Computed values

Q: What does non-SCC DFTB (tight binding) give for α-quartz silicon dioxide (P3$_{2}$21) (+2.25% uniaxial strain along [0001])?
A: The strain energy is 1.311 meV/atom and the σ (uniaxial, tension positive) is 1.508 GPa.

Task: estimate the MACE-MPA-0 (machine-learned potential) result for Fe3PdN (Pm-3m) (-1.2% biaxial strain in the (001) plane).
Answer: strain energy 2.640 meV/atom and mean in-plane normal stress in the tension-positive convention -3.202 GPa

Q: What does LDA give for Cs$_{2}$SiF$_{6}$ (caesium hexafluorosilicate) (Fm$\bar{3}$m) (-1% uniaxial strain along [111])?
A: The strain energy is 0.160 meV/atom and the σ (uniaxial, tension positive) is -0.284 GPa.

Q: What does r2SCAN give for In$_{6}$Ga$_{2}$Te$_{7}$S (Amm2) (-2% uniaxial strain along [100])?
A: The strain energy is 2.285 meV/atom and the σ (uniaxial, tension positive) is -1.145 GPa.

Task: estimate the LDA result for ScInN$_{2}$ (P3m1) (+3.6% biaxial strain in the (0001) plane) (remark: doubtful: it relaxed to a cell whose proportions differ from the given one's by over 8%).
Answer: strain energy 7.039 meV/atom and mean in-plane normal stress in the tension-positive convention -5.199 GPa

Q: What does PET-OMat-S (machine-learned potential) give for TiTaC$_{2}$ (R$\bar{3}$m) (-1% uniaxial strain along [0001])?
A: The strain energy is 1.374 meV/atom and the σ (uniaxial, tension positive) is -4.017 GPa.

Task: estimate the SevenNet-0 (machine-learned potential) result for HfNbTi$_{2}$O$_{8}$ (Cmm2) (+3% shear strain between [100] and [001]).
Answer: strain energy 2.829 meV/atom and shear stress τ 2.602 GPa

Task: estimate the PBEsol result for Ba$_{2}$MnFeO$_{6}$ (P4/mmm) (-2.4% uniaxial strain along [100], other dimensions held) (remark: doubtful).
Answer: strain energy 6.392 meV/atom